Simulation summary

Task: estimate the DFT (PBE) result for ordered Ta1.5Nb0.5O5 (Pm, #6) (shear strain of +1.5% between the [100] and [010] directions).
Answer: computed smallest direct gap 2.797 eV

Task: estimate the PBE+D3(BJ) result for ZnAl2SnO6 (P-3m1, #164) ((0001) in-plane biaxial strain of +2%) (remark: without LO-TO splitting).
Answer: highest zone-center phonon 827 cm-1

Task: estimate the DFT (PBEsol) result for La2PbZrO6 (R-3, #148) (remark: doubtful).
Answer: electron effective mass 1.98 m_e

Q: What does Stillinger-Weber (force field) give for CdHgSTe (P3m1, #156) (+1% uniaxial deformation along [0001])?
A: The energy relative to the unstrained cell is 0.586 meV/atom and the uniaxial stress, positive in tension is 0.657 GPa.

Q: What does revPBE give for CuSn (P63/mmc, #194) (in the unit cell of AuSn)?
A: The density of states within about 0.2 eV of the Fermi level is 0.413 states/eV per atom and the mean Fermi velocity is 10.16 10⁵ m/s.

Task: estimate the SevenNet-l3i5 (machine-learned potential) result for CoHgAsBr (P3m1, #156).
Answer: lowest optical phonon at the zone centre (negative if imaginary) 12.16 cm⁻¹

Q: What does PBE+D3 give for Al4AsPSb2 (Pm, #6)?
A: The volume is 25.5 Å³/atom.

Q: What does DFT (PBEsol) give for ordered Si0.625Ge0.375 (P-43m, #215)?
A: The lattice constant a is 5.512 Å, the density is 3.553 g/cm³, the mean distance to the nearest neighbour is 2.375 Å, the shortest distance from Ge to its first shell of neighbours is 2.395 Å and the longest distance from Ge to its first shell of neighbours is 2.395 Å.